First-principles data

Within r2SCAN+SOC, LaY11Ta4O28 (space group C2/m, monoclinic) is found to have a calculated maximum gap around the Fermi energy of 4.049 eV and a calculated E_gap (HOMO-LUMO) of 4.049 eV. YCuSe2 (space group P2_1/c, monoclinic) was studied in DFT (PBEsol), where its calculated maximum gap around the Fermi energy equals 0.826 eV and its calculated E_gap (HOMO-LUMO) equals 0.826 eV. Within DD-RSH-CAM, the Te_Mg defect in spinel Mg2SiO4 (site fraction 1/8) is found to have a calculated maximum gap around the Fermi energy of 5.761 eV and a calculated E_gap (HOMO-LUMO) of 5.761 eV. As measured, undoped Mg2SiO4 (forsterite, Pnma) has an optical gap of 7.5 eV (single crystal, onset of absorption, possibly excitonic, band gap may be higher, optical transmission). Within vdW-DF-cx, LuInO3 (space group Pnma, orthorhombic) is found to have a calculated maximum gap around the Fermi energy of 2.601 eV and a calculated E_gap (HOMO-LUMO) of 2.601 eV.